Computed values

Q: What does r²SCAN give for a (10-11) slab of Pd-Cu-Al compound Pd4Cu3Al2 (P-3m1) (9.9 Å film)?
A: The E_surf is 1.97 J/m².